Calculated properties

β-silicon nitride, Ga replacing Si, charge 0, spin 1/2, about Cs symmetry, nucleus: Si with 4 N at 1.73 to 1.74 Å, 3.35 Å from the atom with the most spin, mean of 4 alike by DD-PBE0 on HSE06 geometries -> local spin population from Voronoi analysis 0.000 electrons
alpha-quartz silicon dioxide (space group P3₂21), Cd replacing Si, charge -2, atom: O with 1 Si at 1.56 Å and 1 Cd at 2.12 Å, 2.1 Å from the defect by PBEsol ΔSCF on r2SCAN geometries (remark: such values missed their lab check) -> O 1s binding energy shift with respect to the pristine bulk -4.21 eV
gas-phase reaction CrO2Cl2 + HF → CrO2FCl + HCl by transition-state theory on ωB97M(2)//PBE0-D3(BJ) (remark: not checked against measurements; the barrier from the reactants' complex may be much higher) -> log10(k_obs/s⁻¹) under pseudo-first-order conditions, 100 Pa co-reactant, 200 °C -4.1, log10(k_obs/s⁻¹) under pseudo-first-order conditions, 100 Pa co-reactant, 300 °C -2.9, log10(k_obs/s⁻¹) under pseudo-first-order conditions, 100 Pa co-reactant, 400 °C -2.1
Ru(C2H4) adsorbed on Ru(10-15) by r2SCAN+rVV10//rev-vdW-DF2 (remark: the same calculation in rev-vdW-DF2 missed its lab check) -> formation energy relative to Ru(s), CH₄(g) and H₂(g) 1.01 eV